Relaxed structures from a DFT study of interstitial O near the interface of amorphous La2O3 on amorphous SiO2

They can include metastable forms and reference structures, such as a clean host or a free molecule. Learned potentials proposed many of the starting structures, and made any amorphous part.

A periodic cell (La36O125Si35, charge -1, net moment 1 μB), relaxed in r2SCAN:
196
Lattice="11 0 0 0 11 0 0 0 26.0342" pbc="T T T"
O 4.567 5.742 0.02
Si 1.362 3.874 0.076
La 4.861 10.435 0.109
O 5.704 8.082 0.267
O 0.925 8.169 0.366
La 1.306 0.857 0.504
O 7.379 10.822 0.573
O 9.944 0.409 0.836
La 8.703 2.974 0.826
O 2.716 3.307 0.845
O 0.105 3.274 0.898
La 10.314 6.399 0.971
O 2.974 10.439 1.12
La 2.803 6.997 1.426
O 6.106 3.213 1.532
O 8.766 4.927 2.246
La 7.22 8.936 2.436
O 5.354 10.525 2.447
O 0.905 6.092 2.636
O 9.477 8.209 2.575
La 6.423 5.276 2.785
O 1.272 0.932 2.94
O 8.582 1.996 2.876
O 4.062 5.643 2.936
La 10.034 0.011 3.325
La 2.641 3.749 3.37
O 2.799 8.268 3.392
La 6.348 1.474 3.462
La 3.082 10.585 3.537
O 6.38 7.441 3.986
O 4.062 2.168 4.126
La 0.106 7.503 4.29
O 7.88 10.207 4.333
La 9.501 3.839 4.392
O 6.888 3.997 4.54
O 0.92 3.571 4.923
O 0.358 9.792 4.875
La 3.999 7.079 4.974
O 10.04 1.55 5.098
O 3.52 4.84 5.606
O 9.992 5.737 5.674
O 6.355 1.379 5.79
La 1.173 1.418 5.897
La 7.459 8.515 6.01
O 2.956 10.669 6.018
O 1.799 7.285 6.064
La 5.278 3.41 6.179
La 8.468 0.963 6.622
La 1.382 5.068 6.773
O 5.268 8.118 6.833
La 1.199 9.31 7.111
O 9.289 8.07 7.416
O 8.762 3.171 7.499
O 10.627 0.133 7.719
O 7.348 10.169 7.661
La 4.819 10.471 7.676
O 1.47 2.769 7.773
La 8.812 5.764 7.976
O 6.256 4.951 8.082
O 4.966 1.972 8.27
O 10.91 5.281 8.658
O 2.765 9.765 8.66
O 2.898 5.393 8.841
La 4.821 6.775 8.993
La 10.523 2.83 9.23
La 6.996 2.94 9.202
La 9.28 9.664 9.173
La 3.164 2.953 9.397
O 5.162 9.125 9.781
O 8.788 1.315 9.911
O 8.669 4.322 10.127
O 8.119 7.301 10.173
La 1.196 6.1 10.472
O 0.125 8.521 10.479
O 1.163 3.665 10.76
O 2.679 1.208 10.932
La 2.94 9.798 10.885
O 6.053 6.471 11.077
O 3.2 7.276 11.147
O 6.524 2.454 11.521
O 8.566 9.928 11.467
O 4.154 3.827 11.553
La 6.509 8.785 11.573
La 8.098 5.423 11.993
La 8.522 1.186 12.168
Si 5.411 3.214 12.405
O 4.995 10.554 12.382
La 2.029 2.579 12.59
O 10.707 6.263 12.646
La 10.291 8.762 12.633
La 4.266 6.105 12.798
O 0.001 1.47 12.951
O 1.59 9.675 13.056
O 8.864 3.422 13.221
O 6.035 4.477 13.185
O 1.974 5.048 13.256
O 4.672 2.095 13.382
O 8.238 7.609 13.394
Si 4.824 0.482 13.661
O 5.719 7.722 13.846
Si 0.593 5.638 13.852
O 9.524 10.705 14.034
O 3.406 0.182 14.409
Si 10.616 0.815 14.399
Si 2.093 10.219 14.472
O 6.151 0.356 14.628
Si 7.151 7.749 14.588
Si 9.462 3.525 14.7
O 10.751 4.539 14.716
O 0.973 6.865 14.92
O 0.94 0.176 15.146
O 9.979 2.076 15.264
O 3.551 6.398 15.439
O 2.52 8.941 15.399
O 7.362 9.133 15.428
O 8.287 4.087 15.699
O 7.407 6.586 15.706
Si 2.244 7.4 15.755
Si 6.727 10.522 15.897
O 5.647 4.755 16.197
Si 7.25 5.133 16.36
Si 4.247 5.434 16.604
O 7.83 0.384 16.72
O 5.464 10.257 16.887
O 3.112 4.328 16.957
O 2.1 7.347 17.375
O 0.986 2.893 17.745
O 4.492 6.41 17.877
Si 8.301 1.153 18.049
O 7.607 5.165 17.963
O 9.911 1.337 18.131
O 7.58 2.596 18.185
Si 2.391 3.557 18.182
Si 3.348 7.438 18.421
Si 5.203 9.897 18.43
O 3.935 8.919 18.536
O 3.425 2.407 18.642
Si 10.768 2.558 18.764
O 9.775 3.838 18.916
Si 8.15 3.949 18.884
O 6.543 9.188 19.05
O 4.846 0.248 19.252
O 7.879 0.377 19.395
O 1.97 4.561 19.393
Si 3.778 1.322 19.785
O 2.881 6.954 19.865
Si 7.604 9.936 20.031
O 0.381 2.183 20.229
O 2.438 0.547 20.259
O 9.042 9.217 20.268
O 7.636 4.062 20.413
Si 2.518 5.544 20.553
O 4.416 2.167 21.016
Si 1.114 1.011 21.088
O 3.85 4.82 21.105
O 0.322 8.206 21.235
O 0.057 10.803 21.175
Si 10.257 9.417 21.35
O 6.805 10.134 21.414
O 1.492 5.936 21.754
Si 4.408 3.53 21.884
Si 7.468 3.806 21.996
Si 1.331 7.483 22.284
O 2.851 8.102 22.271
O 5.891 3.866 22.38
O 1.652 1.534 22.523
O 8.018 2.345 22.473
O 8.178 4.981 22.826
O 9.551 9.427 22.791
Si 6.295 10.088 22.916
O 4.744 9.682 23.123
O 3.511 3.316 23.215
Si 3.858 8.365 23.491
O 6.377 0.552 23.593
O 7.166 9.015 23.749
Si 2.461 2.169 23.786
O 4.881 7.173 23.839
O 0.817 7.753 23.786
Si 7.569 1.645 23.884
O 8.996 7.121 24.003
Si 8.749 8.695 23.965
Si 8.324 5.662 24.289
O 8.803 0.829 24.565
O 1.361 2.97 24.684
O 3.368 1.298 24.798
O 0.94 10.322 24.768
O 7.01 2.72 24.914
O 3.029 8.665 24.863
O 6.872 5.952 24.987
Si 1.319 8.809 24.989
O 9.217 4.89 25.337
Si 5.524 6.807 25.316
O 9.161 9.291 25.406
La 4.869 3.456 25.736
O 1.383 5.45 25.945
Si 8.82 10.824 25.892

A periodic cell (La36O125Si35), relaxed in HSE06:
196
Lattice="11 0 0 0 11 0 0 0 26.0342" pbc="T T T"
O 4.568 5.76 0.012
Si 1.361 3.869 0.084
La 4.888 10.441 0.1
O 5.687 8.102 0.279
O 0.966 8.167 0.35
La 1.319 0.864 0.493
O 7.401 10.794 0.595
La 8.714 2.993 0.808
O 9.963 0.395 0.856
O 0.106 3.239 0.882
O 2.715 3.321 0.865
La 10.326 6.437 0.942
O 3.011 10.496 1.119
La 2.81 7.001 1.417
O 6.109 3.264 1.557
O 8.8 4.925 2.247
O 9.453 8.182 2.55
La 7.223 8.969 2.475
O 5.381 10.58 2.452
O 0.91 6.151 2.63
La 6.466 5.304 2.8
O 8.594 2.018 2.873
O 4.093 5.66 2.943
O 1.283 0.911 2.969
La 10.056 0.028 3.316
La 6.355 1.528 3.432
La 2.699 3.791 3.36
O 2.888 8.301 3.358
La 3.131 10.599 3.49
O 6.376 7.465 4.023
O 4.079 2.212 4.135
La 9.542 3.842 4.31
La 0.052 7.493 4.267
O 7.917 10.208 4.361
O 6.925 4.046 4.554
O 0.953 3.616 4.887
La 3.988 7.081 4.942
O 0.323 9.746 4.855
O 10.088 1.583 5.084
O 3.53 4.862 5.619
O 9.975 5.723 5.685
O 6.375 1.422 5.755
La 1.216 1.492 5.815
O 1.766 7.297 6.033
La 7.372 8.541 6.05
O 2.966 10.711 6.01
La 5.301 3.428 6.161
La 8.468 0.953 6.546
La 1.381 5.096 6.753
O 5.204 8.123 6.871
La 1.286 9.373 7.023
O 8.737 3.101 7.552
O 8.963 7.938 7.596
O 7.306 10.245 7.66
La 4.803 10.524 7.702
O 10.563 10.985 7.699
O 1.455 2.767 7.752
La 8.775 5.647 7.882
O 6.232 4.903 8.078
O 4.962 1.978 8.274
O 10.901 5.267 8.643
O 2.771 9.809 8.675
O 2.899 5.447 8.818
La 4.839 6.788 8.919
La 9.268 9.692 9.143
La 7.001 2.905 9.214
La 10.528 2.857 9.236
La 3.155 2.976 9.362
O 5.129 9.138 9.832
O 8.854 1.312 9.965
O 8.665 4.321 10.147
O 7.39 7.033 10.225
La 1.201 6.11 10.426
O 0.027 8.422 10.493
O 1.181 3.695 10.743
O 2.686 1.223 10.887
La 2.963 9.835 10.881
O 6.269 6.434 10.951
O 3.285 7.223 11.208
O 8.503 9.856 11.433
O 6.528 2.425 11.527
O 4.161 3.83 11.526
La 6.429 8.828 11.637
La 8.179 5.327 12.066
La 8.535 1.151 12.165
Si 5.413 3.212 12.377
O 4.982 10.591 12.41
La 2.032 2.571 12.554
La 10.275 8.736 12.624
O 10.718 6.229 12.657
La 4.179 6.054 12.884
O 0.026 1.491 12.973
O 1.57 9.681 13.02
O 6.041 4.506 13.106
O 8.857 3.369 13.248
O 1.97 5.007 13.313
O 4.663 2.127 13.386
O 8.22 7.569 13.363
Si 4.796 0.517 13.691
O 5.715 7.644 13.815
Si 0.585 5.612 13.881
O 9.528 10.709 13.968
O 3.352 0.213 14.38
Si 10.615 0.804 14.394
Si 2.068 10.207 14.446
Si 7.143 7.715 14.569
O 6.094 0.373 14.677
Si 9.452 3.491 14.73
O 10.721 4.524 14.728
O 0.963 6.845 14.935
O 0.903 0.12 15.148
O 9.969 2.044 15.278
O 2.525 8.92 15.339
O 3.533 6.387 15.449
O 7.319 9.135 15.352
O 8.264 4.076 15.692
O 7.421 6.581 15.704
Si 2.233 7.4 15.761
Si 6.708 10.508 15.908
O 5.643 4.779 16.198
Si 7.249 5.132 16.374
Si 4.24 5.438 16.627
O 7.83 0.362 16.709
O 5.479 10.21 16.918
O 3.118 4.329 16.982
O 2.099 7.384 17.373
O 0.993 2.884 17.751
O 4.481 6.432 17.877
Si 8.309 1.138 18.039
O 7.615 5.147 17.968
O 9.916 1.327 18.123
O 7.593 2.581 18.187
Si 2.395 3.541 18.198
Si 3.337 7.45 18.432
Si 5.21 9.883 18.467
O 3.431 2.387 18.631
O 3.93 8.922 18.573
Si 10.774 2.541 18.767
O 9.784 3.822 18.911
Si 8.164 3.931 18.891
O 6.541 9.166 19.089
O 4.858 0.246 19.264
O 7.885 0.35 19.371
O 1.978 4.533 19.416
Si 3.79 1.322 19.79
O 2.855 6.94 19.856
Si 7.624 9.924 20.035
O 0.383 2.166 20.229
O 2.455 0.553 20.276
O 9.066 9.215 20.261
O 7.665 4.051 20.422
Si 2.516 5.535 20.562
O 4.425 2.186 21.004
Si 1.128 1.01 21.099
O 3.856 4.834 21.115
O 0.341 8.206 21.23
O 0.081 10.798 21.187
Si 10.278 9.414 21.343
O 6.849 10.153 21.423
O 1.499 5.937 21.764
Si 4.421 3.541 21.88
Si 7.482 3.818 22.006
Si 1.352 7.49 22.276
O 2.873 8.101 22.26
O 5.904 3.877 22.367
O 1.663 1.544 22.532
O 8.025 2.366 22.513
O 8.177 5 22.838
O 9.565 9.422 22.779
Si 6.322 10.089 22.914
O 4.771 9.688 23.102
O 3.537 3.317 23.216
Si 3.878 8.38 23.474
O 6.402 0.543 23.612
O 7.186 9.014 23.747
Si 2.482 2.181 23.787
O 4.893 7.19 23.842
O 0.846 7.776 23.778
Si 7.567 1.656 23.911
O 9.018 7.13 24.021
Si 8.768 8.703 23.958
Si 8.323 5.684 24.296
O 8.806 0.869 24.614
O 1.386 2.983 24.689
O 3.382 1.321 24.81
O 3.053 8.699 24.844
O 0.961 10.336 24.791
O 6.983 2.712 24.947
O 6.881 5.989 25.001
Si 1.349 8.825 24.978
Si 5.525 6.831 25.32
O 9.203 4.91 25.355
O 9.186 9.31 25.389
La 4.863 3.481 25.756
Si 8.835 10.825 25.907
O 1.367 5.444 25.977

A periodic cell (La36O125Si35, charge -1, net moment 1 μB), relaxed in HSE06:
196
Lattice="11 0 0 0 11 0 0 0 26.0342" pbc="T T T"
O 4.561 5.754 0
Si 1.365 3.858 0.107
La 4.862 10.453 0.101
O 5.663 8.105 0.264
O 0.979 8.16 0.347
La 1.295 0.854 0.517
O 7.381 10.784 0.569
La 8.71 3 0.834
O 9.945 0.376 0.863
O 0.104 3.217 0.882
O 2.711 3.29 0.886
La 10.33 6.446 0.989
O 2.991 10.497 1.122
La 2.82 7.001 1.462
O 6.135 3.252 1.554
O 8.806 4.91 2.283
La 7.176 8.942 2.439
O 5.372 10.592 2.423
O 9.407 8.158 2.544
O 0.902 6.212 2.68
La 6.464 5.283 2.827
O 8.604 2 2.871
O 4.082 5.614 2.949
O 1.257 0.884 2.975
O 3.047 8.322 3.347
La 10.029 10.994 3.339
La 2.69 3.747 3.407
La 6.385 1.483 3.466
La 3.139 10.616 3.509
O 6.376 7.433 4.011
O 4.101 2.171 4.131
La 10.924 7.445 4.349
O 7.851 10.201 4.288
La 9.499 3.786 4.384
O 6.915 4.012 4.562
O 0.927 3.553 4.915
O 0.275 9.694 4.863
La 3.982 7.053 4.974
O 10.022 1.528 5.123
O 3.51 4.802 5.615
O 9.975 5.663 5.707
O 6.404 1.404 5.777
La 1.154 1.43 5.885
O 1.744 7.255 6.007
La 7.351 8.566 6.01
O 2.913 10.693 6.01
La 5.298 3.401 6.179
La 8.47 0.963 6.677
La 1.366 5.056 6.767
O 5.187 8.141 6.845
La 1.251 9.315 7.041
O 9.098 7.99 7.379
O 8.72 3.156 7.53
O 7.293 10.196 7.68
La 4.79 10.467 7.722
O 10.585 10.977 7.685
O 1.412 2.751 7.774
La 8.774 5.72 7.937
O 6.244 4.955 8.094
O 4.945 1.992 8.255
O 10.887 5.276 8.649
O 2.756 9.771 8.67
O 2.877 5.394 8.829
La 4.788 6.765 9.022
La 9.263 9.596 9.136
La 6.97 2.948 9.219
La 10.493 2.894 9.26
La 3.127 2.944 9.374
O 5.142 9.128 9.803
O 8.797 1.344 9.893
O 8.629 4.327 10.142
O 8.158 7.294 10.241
O 0.045 8.454 10.449
La 1.174 6.109 10.457
O 1.158 3.676 10.752
O 2.673 1.207 10.906
La 2.951 9.802 10.885
O 6.021 6.488 11.087
O 3.174 7.262 11.131
O 8.539 9.926 11.425
O 6.508 2.405 11.519
O 4.153 3.798 11.516
La 6.499 8.781 11.588
La 8.058 5.42 12.004
La 8.537 1.184 12.126
Si 5.394 3.18 12.383
O 4.969 10.521 12.405
La 2.028 2.581 12.563
O 10.725 6.271 12.648
La 10.258 8.75 12.597
La 4.267 6.089 12.77
O 0.014 1.488 12.945
O 1.554 9.666 13.024
O 8.843 3.417 13.21
O 6.013 4.448 13.152
O 1.979 5.031 13.253
O 4.641 2.075 13.364
O 8.235 7.611 13.398
Si 4.787 0.467 13.668
Si 0.601 5.624 13.847
O 5.726 7.687 13.842
O 9.51 10.718 13.966
O 3.353 0.179 14.386
Si 10.601 0.813 14.372
Si 2.053 10.199 14.445
Si 7.149 7.747 14.593
O 6.093 0.353 14.654
Si 9.454 3.517 14.681
O 10.749 4.518 14.686
O 0.977 6.824 14.94
O 0.895 0.136 15.131
O 9.96 2.065 15.241
O 3.557 6.388 15.439
O 2.503 8.918 15.354
O 7.337 9.144 15.416
O 8.295 4.099 15.689
O 7.425 6.597 15.717
Si 2.247 7.385 15.749
Si 6.712 10.53 15.906
O 5.668 4.771 16.207
Si 7.271 5.143 16.369
Si 4.263 5.44 16.608
O 7.828 0.405 16.695
O 5.482 10.258 16.927
O 3.142 4.328 16.976
O 2.116 7.365 17.367
O 1.01 2.891 17.748
O 4.503 6.427 17.869
Si 8.316 1.16 18.027
O 7.636 5.163 17.968
O 9.925 1.346 18.114
O 7.603 2.601 18.198
Si 2.415 3.546 18.188
Si 3.357 7.444 18.417
Si 5.215 9.893 18.464
O 3.442 2.386 18.632
O 3.944 8.921 18.556
Si 10.787 2.555 18.76
O 9.803 3.838 18.911
Si 8.182 3.951 18.892
O 6.548 9.175 19.084
O 4.858 0.24 19.286
O 7.897 0.359 19.355
O 1.997 4.538 19.409
Si 3.793 1.326 19.796
O 2.88 6.944 19.85
Si 7.632 9.937 20.025
O 0.388 2.176 20.226
O 2.455 0.562 20.282
O 9.073 9.227 20.254
O 7.691 4.068 20.428
Si 2.529 5.543 20.555
O 4.427 2.192 21.008
Si 1.13 1.024 21.102
O 3.86 4.838 21.124
O 0.343 8.217 21.225
O 0.082 10.811 21.187
Si 10.281 9.426 21.341
O 6.862 10.171 21.413
O 1.501 5.947 21.748
Si 4.427 3.546 21.886
Si 7.494 3.821 22.009
O 2.872 8.111 22.245
Si 1.354 7.497 22.27
O 5.914 3.884 22.356
O 1.662 1.56 22.535
O 8.03 2.365 22.51
O 9.568 9.432 22.775
O 8.188 4.992 22.853
Si 6.326 10.099 22.902
O 4.774 9.69 23.073
O 3.548 3.317 23.223
Si 3.878 8.39 23.461
O 6.4 0.55 23.602
O 7.186 9.017 23.728
Si 2.485 2.187 23.796
O 4.882 7.192 23.83
O 0.854 7.774 23.772
Si 7.567 1.66 23.912
Si 8.767 8.706 23.948
O 9.018 7.134 23.991
Si 8.326 5.694 24.305
O 8.804 0.865 24.61
O 1.396 2.999 24.693
O 3.382 1.316 24.81
O 3.055 8.722 24.825
O 0.947 10.332 24.791
O 6.981 2.719 24.94
O 6.879 6.01 24.992
Si 1.352 8.825 24.979
Si 5.511 6.831 25.31
O 9.198 4.935 25.378
O 9.179 9.306 25.382
La 4.861 3.471 25.793
Si 8.823 10.82 25.904
O 1.372 5.434 26.026

A periodic cell (La36O125Si35, charge -2), relaxed in HSE06:
196
Lattice="11 0 0 0 11 0 0 0 26.0342" pbc="T T T"
Si 1.357 3.858 0.094
La 4.841 10.457 0.118
O 5.638 8.107 0.233
O 0.973 8.159 0.343
La 1.272 0.862 0.523
O 7.359 10.783 0.547
O 0.085 3.219 0.849
O 9.923 0.373 0.857
La 8.693 3.01 0.86
O 2.69 3.274 0.882
La 10.321 6.435 1.013
O 2.966 10.506 1.121
O 6.136 3.234 1.546
La 2.815 6.984 1.471
O 8.788 4.896 2.302
La 7.154 8.908 2.409
O 5.355 10.583 2.415
O 9.376 8.121 2.515
O 0.898 6.227 2.686
La 6.45 5.255 2.843
O 8.598 1.987 2.873
O 4.061 5.573 2.931
O 1.244 0.898 2.954
O 3.12 8.319 3.321
La 10.016 10.996 3.35
La 2.661 3.706 3.434
La 6.409 1.428 3.511
La 3.11 10.61 3.523
O 6.381 7.404 3.994
O 4.117 2.147 4.149
O 7.822 10.165 4.231
La 10.867 7.421 4.371
La 9.433 3.744 4.492
O 6.882 3.983 4.572
O 0.288 9.675 4.81
O 0.893 3.518 4.928
La 3.977 7.03 4.972
O 9.964 1.487 5.151
O 3.493 4.765 5.597
O 9.988 5.644 5.706
O 6.465 1.378 5.808
La 1.111 1.392 5.948
O 1.741 7.231 5.957
La 7.361 8.571 5.98
O 2.885 10.685 6.002
La 5.269 3.344 6.17
La 8.527 0.923 6.827
La 1.345 5.046 6.754
O 5.194 8.13 6.805
La 1.213 9.277 7.028
O 9.239 8.031 7.227
O 8.745 3.186 7.491
O 10.684 0.044 7.616
O 7.298 10.117 7.703
La 4.785 10.419 7.732
O 1.412 2.777 7.785
La 8.774 5.814 8.03
O 6.222 4.964 8.116
O 4.926 1.978 8.239
O 2.759 9.666 8.618
O 10.9 5.316 8.65
O 2.869 5.4 8.827
La 4.772 6.761 9.035
La 6.96 2.969 9.176
La 9.271 9.364 9.193
La 10.495 2.933 9.255
La 3.128 2.949 9.369
O 8.773 1.4 9.835
O 5.128 9.108 9.765
O 8.627 4.339 10.089
O 8.438 7.347 10.095
La 1.184 6.123 10.463
O 0.3 8.677 10.505
O 1.158 3.709 10.755
La 2.768 9.746 10.848
O 2.615 1.205 10.873
O 5.912 6.516 11.135
O 3.128 7.273 11.142
O 8.526 9.973 11.424
O 6.486 2.408 11.474
O 4.133 3.798 11.503
La 6.473 8.799 11.527
La 8.053 5.579 11.841
La 8.536 1.234 12.07
Si 5.392 3.194 12.357
O 4.928 10.498 12.396
La 2.032 2.59 12.544
O 10.756 6.344 12.633
La 10.258 8.807 12.594
La 4.274 6.105 12.779
O 10.996 1.525 12.911
O 8.837 3.506 13.134
O 6.007 4.457 13.127
O 1.528 9.703 13.078
O 4.641 2.074 13.33
O 1.963 5.036 13.285
O 8.232 7.651 13.381
Si 4.774 0.466 13.64
Si 0.592 5.671 13.844
O 5.718 7.731 13.845
O 9.513 10.754 13.964
Si 10.585 0.874 14.346
O 3.355 0.212 14.406
Si 2.037 10.262 14.48
O 6.084 0.363 14.63
Si 9.413 3.587 14.614
Si 7.147 7.781 14.572
O 10.695 4.602 14.683
O 0.97 6.871 14.944
O 0.89 0.24 15.133
O 9.921 2.133 15.185
O 2.456 8.991 15.422
O 7.354 9.17 15.41
O 3.544 6.458 15.454
O 8.247 4.123 15.645
O 7.418 6.638 15.71
Si 2.225 7.441 15.765
Si 6.703 10.548 15.88
O 5.644 4.819 16.193
Si 7.252 5.177 16.339
Si 4.245 5.492 16.603
O 7.805 0.433 16.682
O 5.471 10.262 16.902
O 3.124 4.375 16.966
O 2.096 7.391 17.387
O 1.004 2.917 17.735
O 7.626 5.184 17.943
O 4.492 6.458 17.88
Si 8.305 1.186 18.006
O 9.915 1.373 18.085
O 7.591 2.625 18.183
Si 2.404 3.584 18.174
Si 3.344 7.473 18.426
Si 5.207 9.917 18.442
O 3.438 2.429 18.617
O 3.934 8.95 18.564
Si 10.776 2.579 18.738
O 9.794 3.862 18.889
Si 8.172 3.977 18.87
O 6.541 9.206 19.07
O 4.853 0.277 19.249
O 7.9 0.387 19.34
O 1.979 4.568 19.399
Si 3.789 1.357 19.77
O 2.875 6.968 19.859
Si 7.623 9.968 20.011
O 0.371 2.192 20.206
O 9.061 9.25 20.241
O 2.449 0.593 20.251
O 7.69 4.085 20.41
Si 2.516 5.563 20.552
O 4.428 2.211 20.988
Si 1.124 1.043 21.08
O 3.842 4.849 21.117
O 0.32 8.226 21.217
O 0.085 10.821 21.162
Si 10.269 9.445 21.329
O 6.851 10.207 21.397
O 1.486 5.963 21.743
Si 4.423 3.559 21.875
Si 7.492 3.83 21.992
O 2.845 8.139 22.233
O 5.911 3.91 22.328
Si 1.334 7.513 22.266
O 1.658 1.573 22.512
O 8.013 2.369 22.492
O 8.199 4.99 22.838
O 9.556 9.463 22.761
Si 6.311 10.116 22.886
O 4.761 9.701 23.038
O 3.549 3.317 23.209
Si 3.858 8.412 23.445
O 6.384 0.563 23.591
O 7.173 9.025 23.697
Si 2.481 2.192 23.784
O 4.85 7.202 23.804
O 0.836 7.784 23.768
Si 7.553 1.672 23.904
O 9.01 7.147 23.941
Si 8.754 8.718 23.927
Si 8.32 5.711 24.286
O 8.789 0.87 24.596
O 1.394 3.012 24.671
O 3.37 1.314 24.793
O 3.039 8.746 24.808
O 0.922 10.337 24.785
O 6.969 2.737 24.923
O 6.865 6.038 24.941
Si 1.336 8.834 24.98
Si 5.49 6.834 25.28
O 9.177 4.963 25.376
O 9.157 9.31 25.363
La 4.849 3.459 25.816
Si 8.803 10.824 25.893
O 1.373 5.433 26.02
O 4.554 5.746 26.004

A periodic cell (La36O125Si35, charge -2), relaxed in HSE06:
196
Lattice="11 0 0 0 11 0 0 0 26.0342" pbc="T T T"
O 1.381 5.421 -0.002
Si 1.365 3.846 0.107
La 4.85 10.447 0.128
O 5.646 8.096 0.244
O 0.984 8.147 0.353
La 1.281 0.85 0.535
O 7.368 10.77 0.559
O 9.933 0.358 0.869
La 8.702 2.998 0.871
O 0.094 3.208 0.864
O 2.699 3.262 0.894
La 10.33 6.424 1.025
O 2.975 10.496 1.132
La 2.824 6.973 1.482
O 6.145 3.223 1.558
O 8.797 4.885 2.313
La 7.161 8.897 2.42
O 5.364 10.571 2.425
O 9.384 8.11 2.525
O 0.908 6.215 2.697
O 8.606 1.974 2.883
La 6.46 5.245 2.854
O 4.071 5.562 2.942
O 1.251 0.883 2.966
O 3.126 8.308 3.333
La 2.671 3.696 3.446
La 10.024 10.982 3.361
La 6.416 1.419 3.521
La 3.12 10.599 3.534
O 6.388 7.393 4.005
O 4.123 2.133 4.157
O 7.829 10.153 4.244
La 10.875 7.408 4.382
La 9.442 3.73 4.504
O 6.89 3.971 4.582
O 0.292 9.661 4.823
O 0.902 3.506 4.939
La 3.985 7.019 4.984
O 9.974 1.474 5.162
O 3.503 4.753 5.607
O 9.995 5.631 5.716
O 6.474 1.369 5.818
La 1.12 1.379 5.957
O 1.749 7.218 5.968
La 7.37 8.556 5.992
O 2.893 10.671 6.012
La 5.28 3.335 6.184
La 8.535 0.909 6.835
La 1.354 5.033 6.766
O 5.203 8.116 6.816
La 1.219 9.264 7.041
O 9.248 8.018 7.239
O 8.753 3.171 7.502
O 10.691 0.033 7.628
O 7.306 10.104 7.713
La 4.793 10.405 7.744
O 1.421 2.763 7.794
La 8.783 5.8 8.043
O 6.23 4.949 8.125
O 4.935 1.963 8.249
O 2.767 9.65 8.628
O 10.909 5.3 8.661
O 2.877 5.385 8.836
La 4.779 6.747 9.046
La 6.97 2.953 9.189
La 9.28 9.352 9.205
La 10.504 2.916 9.264
La 3.137 2.933 9.379
O 8.782 1.386 9.847
O 5.136 9.094 9.776
O 8.635 4.324 10.1
O 8.452 7.33 10.104
La 1.193 6.107 10.475
O 0.309 8.665 10.515
O 1.166 3.693 10.764
O 2.623 1.19 10.882
La 2.776 9.732 10.859
O 5.921 6.504 11.144
O 3.137 7.257 11.151
O 8.533 9.96 11.434
O 6.495 2.39 11.485
O 4.143 3.783 11.512
La 6.48 8.787 11.54
La 8.065 5.567 11.851
La 8.546 1.22 12.082
Si 5.401 3.179 12.367
O 4.932 10.482 12.407
La 2.041 2.575 12.553
O 10.761 6.329 12.643
La 10.267 8.794 12.604
La 4.283 6.09 12.788
O 0.007 1.509 12.924
O 8.846 3.492 13.145
O 6.016 4.442 13.136
O 1.536 9.689 13.088
O 4.649 2.059 13.34
O 1.97 5.024 13.289
O 8.24 7.64 13.391
Si 4.78 0.451 13.651
Si 0.601 5.656 13.853
O 5.726 7.716 13.856
O 9.521 10.74 13.975
O 3.361 0.199 14.417
Si 10.593 0.858 14.359
Si 2.045 10.246 14.491
O 6.091 0.344 14.638
Si 9.423 3.572 14.626
Si 7.155 7.768 14.584
O 10.707 4.585 14.693
O 0.98 6.857 14.952
O 0.897 0.221 15.146
O 9.931 2.118 15.197
O 2.468 8.974 15.429
O 7.36 9.154 15.427
O 3.553 6.441 15.463
O 8.259 4.109 15.658
O 7.429 6.622 15.719
Si 2.234 7.425 15.773
Si 6.714 10.537 15.891
O 5.654 4.805 16.203
Si 7.262 5.163 16.35
Si 4.255 5.476 16.613
O 7.821 0.426 16.682
O 5.488 10.26 16.922
O 3.136 4.359 16.977
O 2.104 7.375 17.396
O 1.012 2.908 17.747
O 4.5 6.444 17.89
Si 8.316 1.174 18.01
O 7.634 5.171 17.954
O 9.926 1.362 18.096
O 7.601 2.612 18.192
Si 2.414 3.57 18.186
Si 3.353 7.46 18.433
Si 5.216 9.905 18.458
O 3.445 2.412 18.628
O 3.942 8.937 18.567
Si 10.785 2.568 18.75
O 9.802 3.851 18.902
Si 8.179 3.963 18.881
O 6.544 9.19 19.093
O 4.859 0.26 19.271
O 7.906 0.369 19.339
O 1.993 4.555 19.411
Si 3.796 1.345 19.785
O 2.884 6.957 19.868
Si 7.632 9.957 20.023
O 0.38 2.182 20.218
O 2.456 0.58 20.266
O 9.07 9.239 20.253
O 7.697 4.07 20.422
Si 2.526 5.553 20.563
O 4.432 2.202 21
Si 1.131 1.033 21.093
O 3.853 4.842 21.131
O 0.33 8.217 21.227
O 0.09 10.813 21.175
Si 10.278 9.435 21.341
O 6.87 10.211 21.413
O 1.494 5.953 21.752
Si 4.43 3.55 21.889
Si 7.499 3.816 22.004
O 2.855 8.128 22.241
O 5.918 3.898 22.342
Si 1.344 7.503 22.276
O 1.665 1.564 22.525
O 8.018 2.353 22.504
O 9.565 9.451 22.773
O 8.209 4.974 22.85
Si 6.322 10.106 22.898
O 4.772 9.688 23.041
O 3.555 3.309 23.222
Si 3.868 8.401 23.453
O 6.391 0.55 23.612
O 7.182 9.011 23.705
Si 2.488 2.182 23.796
O 4.859 7.191 23.815
O 0.847 7.773 23.778
Si 7.561 1.659 23.918
O 9.02 7.134 23.948
Si 8.762 8.705 23.937
Si 8.329 5.699 24.297
O 8.798 0.858 24.609
O 1.401 3 24.685
O 3.379 1.304 24.804
O 3.05 8.739 24.816
O 0.93 10.326 24.796
O 6.979 2.726 24.936
O 6.875 6.029 24.951
Si 1.346 8.824 24.99
Si 5.499 6.824 25.291
O 9.186 4.953 25.389
O 9.165 9.296 25.374
La 4.857 3.448 25.828
Si 8.812 10.811 25.905
O 4.565 5.734 26.015
